Crystal, Symmetry, Method, Result, measured
Zr3Co2Sn3, Cmcm, r²SCAN, maximum spin moment within an atomic sphere 1.26 μ_B; E(best non-AM order) − E(best AM order) -46 meV per magnetic atom, -
thallium manganese chloride, Pnma, r2SCAN+U, maximum spin moment within an atomic sphere 4.47 μ_B; mean spin splitting ⟨ΔEs⟩ of the filled bands (topmost 1 eV) 0.017 eV; mean spin-splitting energy over the first 1 eV of the unoccupied bands 0.014 eV; E(best non-AM order) − E(best AM order) 4.7 meV per magnetic atom, "TlMnCl3 (phase not stated): ordered moment 4.7 μB (for Mn, 4.2 K, neutron diffraction)"